Calculated properties

At the DFT-PBEsol level, Rh4Zn3Sb in I4/mmm shows a density of states N(E) averaged over approximately E_F ± 0.4 eV of 0.274 states/eV per atom.
At the PBE0-1/3 level, SrLuCuSe3 in Cmcm shows a calculated maximum gap around the Fermi energy of 3.198 eV and a calculated highest occupied to lowest unoccupied eigenvalue gap of 3.198 eV.